DFT results

crystal	case	theory	remark	vertical photoluminescence energy for hole capture at charge 0 [eV]	vertical photoionization energy for hole emission from charge state +1 [eV]
m-hafnium oxide	Sn–Ta complex (Sn_Hf–Ta_Hf), spin magnetic moments of 0 and 1 μB in charge states +1 and 0, respectively, metastable in charge state 0	HISS	one charge is never the lowest (negative U); the host also self-traps holes; such values missed their lab check	4.15	6.13